Simulation summary

r2SCAN on HSE06 geometries run on 4H-SiC (P63mc, #186), pair made of scandium at the silicon position and scandium at the silicon position (ScSi–ScSi), 4H polytype, charge -1, spin 1/2, on the quasi-cubic site of Si and the quasi-cubic site of Si, about C1 symmetry, nucleus: C with 4 Si at 1.87 to 1.90 Å, 2.85 Å from the atom with the most spin (remark: in a test radical the isotropic part was over 25% off the all-electron value) finished: isotropic ¹³C hyperfine coupling constant = 17.4 MHz, anisotropic ¹³C HFC A_aniso (A∥ = A_iso + 2A_aniso) = 7.50 MHz